Calculated properties

Compound; Space group; System; Theory; Remark; Result
GaSiO₃; P3̄1m, no. 162; (101̄1) facet; HSE06, as a correction to r2SCAN+rVV10; about 0.7 eV less on a face of like energy; "HSE06 ionization potential 7.59 eV; electron affinity χ of the lowest-energy surface calculated with HSE06 2.07 eV"
ScAlCO; R3̄m, no. 166; (011̄2) facet; HSE06, as a correction to r2SCAN+rVV10; about 1.2 eV less on a face of like energy; "HSE06 ionization potential 3.53 eV; electron affinity χ of the lowest-energy surface calculated with HSE06 2.35 eV"
perovskite lanthanum lutetium oxide; -; (100) facet; HSE06, as a correction to r2SCAN; -; "HSE06 ionization potential 6.45 eV; depth of the HSE06 conduction band minimum below the vacuum level 0.08 eV"
barium magnesium chloride BaMg₂Cl₆; P3̄1m, no. 162; (101̄1) facet; HSE06, as a correction to r2SCAN+rVV10; about 0.4 eV less on a face of like energy; "HSE06 ionization potential 8.60 eV; depth of the HSE06 conduction band minimum below the vacuum level 1.66 eV"
Cd₃Te₂S; P3m1, no. 156; (112̄0) facet; HSE06, as a correction to r2SCAN+rVV10; -; "HSE06 ionization potential 5.60 eV; depth of the HSE06 conduction band minimum below the vacuum level 4.61 eV"
Cu₂CdSiTeS₃; Cm, no. 8; (111) facet; HSE06, as a correction to r2SCAN+rVV10; a learned potential puts a cut that couldn't be used 0.12 J/m² lower; "HSE06 ionization potential 5.71 eV; depth of the HSE06 conduction band minimum below the vacuum level 3.97 eV"
Cd3Te2Se; Cc; (010) surface; HSE06, as a correction to r2SCAN+rVV10; -; "HSE06 ionization potential 5.80 eV; depth of the HSE06 conduction band minimum below the vacuum level 4.25 eV"
CuIn₃Sb₂Te₂; P4̄m2, no. 115; (001) facet; HSE06, as a correction to r2SCAN+rVV10; -; "HSE06 ionization potential 5.12 eV; electron affinity χ of the lowest-energy surface calculated with HSE06 4.58 eV"
ScAl(BO₃)₂; R3̄, no. 148; (101̄4) facet, against: CdTe; HSE06, as a correction to r2SCAN+rVV10; -; "HSE06 ionization potential 8.69 eV; depth of the HSE06 conduction band minimum below the vacuum level 2.21 eV"
aluminum monoselenide (AlSe); P6₃/mmc, no. 194; (0001) facet; HSE06, as a correction to r2SCAN+rVV10; -; "HSE06 ionization potential 5.60 eV; depth of the HSE06 conduction band minimum below the vacuum level 3.98 eV"
Mg2HgTe3; Cc; (010) surface; HSE06, as a correction to r2SCAN+rVV10; -; "HSE06 ionization potential 6.04 eV; electron affinity χ of the lowest-energy surface calculated with HSE06 3.80 eV"
magnesium zinc telluride MgZn₂Te₃; Cc, no. 9; (010) facet; HSE06, as a correction to r2SCAN+rVV10; -; "HSE06 ionization potential 5.89 eV; depth of the HSE06 conduction band minimum below the vacuum level 3.30 eV"
layered perovskite Ca₃Ti₂O₇; -; (110) facet, against: water; HSE06, as a correction to r2SCAN+rVV10; -; "HSE06 ionization potential 6.88 eV; depth of the HSE06 conduction band minimum below the vacuum level 2.81 eV"
zinc beryllium sulfide Zn₃BeS₄; R3m, no. 160; (112̄0) facet; HSE06, as a correction to r2SCAN+rVV10; -; "HSE06 ionization potential 6.66 eV; electron affinity χ of the lowest-energy surface calculated with HSE06 2.78 eV"
rubidium bismuth zinc telluride RbBiZnTe₃; Cmcm, no. 63; (130) facet; HSE06, as a correction to r2SCAN+rVV10; -; "HSE06 ionization potential 4.79 eV; depth of the HSE06 conduction band minimum below the vacuum level 3.92 eV"
magnesium zirconium nitride MgZrN₂; I4₁/amd, no. 141; (001) facet; HSE06, as a correction to r2SCAN+rVV10; -; "HSE06 ionization potential 4.77 eV; depth of the HSE06 conduction band minimum below the vacuum level 3.24 eV"
cesium copper telluride CsCuTe₃; C2/c, no. 15; (100) facet; HSE06, as a correction to r2SCAN; -; "HSE06 ionization potential 4.52 eV; depth of the HSE06 conduction band minimum below the vacuum level 3.53 eV"
sodium gadolinium titanium oxide NaGdTiO₄; Pbcm, no. 57; (100) facet; HSE06, as a correction to r2SCAN+U+rVV10; the crystal distorts in a learned potential; "HSE06 ionization potential 5.77 eV; electron affinity χ of the lowest-energy surface calculated with HSE06 1.53 eV"
magnesium gallium telluride Mg₂Ga₂Te₅; P3̄m1, no. 164; (0001) facet; HSE06, as a correction to r2SCAN+rVV10; -; "HSE06 ionization potential 4.75 eV; electron affinity χ of the lowest-energy surface calculated with HSE06 3.88 eV"
Ag2HgGeSe3S; Cm; (11-2) surface; HSE06, as a correction to r2SCAN+rVV10; a learned potential puts a cut that couldn't be used 0.07 J/m² lower; "HSE06 ionization potential 5.84 eV; electron affinity χ of the lowest-energy surface calculated with HSE06 4.99 eV"
lithium ferrophosphate (LiFePO₄); Pnma, no. 62; (101) facet; HSE06, as a correction to r2SCAN+rVV10; -; "HSE06 ionization potential 4.60 eV; electron affinity χ of the lowest-energy surface calculated with HSE06 0.48 eV"
M-yttrium tantalate; C2/c, no. 15; (010) facet, atoms: as cut, against: SiC; HSE06, as a correction to r2SCAN; -; "HSE06 ionization potential 8.50 eV; depth of the HSE06 conduction band minimum below the vacuum level 2.79 eV"
thallous cobaltinitrite (Tl₃Co(NO₂)₆); Fm3̄, no. 202; (111) facet; HSE06, as a correction to r2SCAN+rVV10; about 1.0 eV more on a face of like energy; "HSE06 ionization potential 5.89 eV; electron affinity χ of the lowest-energy surface calculated with HSE06 3.28 eV"
copper niobium oxide CuNb₃O₈; P2₁/c, no. 14; (101) facet; HSE06, as a correction to r2SCAN+rVV10; -; "HSE06 ionization potential 6.52 eV; depth of the HSE06 conduction band minimum below the vacuum level 4.77 eV"